* Ga2B2As3Sb [P3m1], -1% biaxial strain in the (10-10) plane: DFT-PBEsol average DOS within approximately ±0.2 eV of the Fermi level 0.194 states/eV per atom, energy difference ΔE with respect to the unstrained lattice 1.521 meV atom⁻¹, mean biaxial stress (tension positive) -1.481 GPa
* Ge4Se5S [C2/m]: DFT-PBEsol mass per unit volume 5.488 g/cm³, mean nearest-neighbour distance 2.556 angstrom, cell parameter a 16.14 angstrom, length of lattice vector b 3.645 angstrom, cell length c 7.572 angstrom, β angle of the conventional unit cell 102.9 degrees